crystal  symmetry  system  theory  remark  result
Ag3Fe3Al2O3F12  R32, #155  -  DFT-r2SCAN  -  bulk modulus B0 86 GPa
Ti2VO5  Cc, #9  -  DFT-HSE06  -  total magnetic moment per atom 0.00 μB per atom
sarcopside-type Ni3(PO4)2  P21/c  -  r2SCAN+U  -  mean discharge potential against lithium with a lower cut-off of 1.5 V 2.77 V; gravimetric Li capacity (1.5 V lower cut-off) 439 mAh/g; volume change on Li uptake down to 1.5 V 33 %; theoretical Ni redox share of the capacity, assuming full reduction 100 %
Mn2Ga6P  P-42_1m, #113  -  DFT-r2SCAN  the magnetic order is undecided  total magnetic moment per atom 0.00 μB per atom
SrCu3Al2Os2O12  Pn-3, #201  -  r2SCAN+U  -  total magnetic moment per atom 0.15 μB per atom
BaCaPd2O5  P21212  -  DFT-r2SCAN  -  total magnetic moment per atom 0.00 μB per atom
Zn2HfGeO6  Pna21  -  DFT-r2SCAN  -  volume per atom 11.1 Å³ per atom
ludwigite (Mg2FeO2(BO3))  -  (201) facet  r2SCAN+U  may be polar  surface energy σ 1.31 J/m^2
Co3In3P4  P2_1/m, #11  -  r2SCAN+rVV10  -  formation energy per atom -0.27 eV atom⁻¹
VPdAu  Imm2  -  DFT-r2SCAN  -  shear elastic modulus 59 GPa; modulus of elasticity in tension 157 GPa
La4Sb3As  Pm-3m, #221  (310) facet  r2SCAN+rVV10  -  surface energy σ 0.90 J/m^2
NdPd3H4  Cmm2  -  r2SCAN+rVV10  -  volume per atom 10.8 Å³ per atom
NbCrMnGaC2  P-6m2, #187  -  DFT-r2SCAN  -  density 6.94 g/cm3; E_hull (compound itself excluded from the hull) 10 meV per atom; cohesive energy per atom 5.50 eV atom⁻¹; DOS at EF 0.31 per eV per atom
Fe5SiB2  I4/mcm, #140  (111) facet  DFT-PBEsol  -  surface energy σ 2.89 J/m^2
Fe3(PO4)(OH)6·6H2O  P1, #1  -  r2SCAN+U+rVV10  -  formation energy per atom -1.31 eV atom⁻¹
Ga5Ge2Bi  R-3m, #166  -  DFT-r2SCAN  -  volume per atom 25.4 Å³ per atom